{"compound": "bare amorphous InGaZnO4 substrate", "system": "surface Ga atom (bonded to 3 O; 1.3 Å below the adsorbate-free surface's top heavy atom) beside reacted AlMe2Cl (split into CH3AlCl (on O) and CH3 (on O)), coverage 0.86 per nm²", "method": "PBEsol ΔSCF on r²SCAN+rVV10 geometries", "remark": "its lab check passed, but had no case like this; one small patch, and a learned potential made the glass; other products may be lower", "ΔEB(Ga 2p3/2) relative to the substrate line [eV]": 0.50}